Calculated properties

Formula & Case & Functional & Remark & Result \\
\hline
hydroxylated monoclinic HfO$_2$(001) surface (7.6 bridging OH/nm²) & C atom (bonded to 2 O and C) of intact adsorbed acetic acid, surface coverage 0.95 nm⁻² & PBEsol ΔSCF on r2SCAN+rVV10 geometries & not checked against measurements; at best metastable, as a reacted form is lower; less sure, as electrons probably drifted into a level that the hole pulls down & core-level C 1s binding-energy shift (relative to C bonded to 2 O and C in gaseous AcOH) -0.78 eV \\
a-SiO$_2$ with F coverage of 4.1 nm⁻² & C atom (bonded to H, 2 C and Hf; one of 5 alike) of intact adsorbed HfCp(NMe2)3, surface coverage 0.69 nm⁻² & HSE06 ΔSCF on r2SCAN+rVV10 geometries & not checked against measurements; one small patch, and a learned potential made the glass; the surface is metastable, as it has a lower form & core-level C 1s binding-energy shift (relative to C bonded to H, 2 C and Hf in gaseous HfCp(NMe2)3) 0.51 eV \\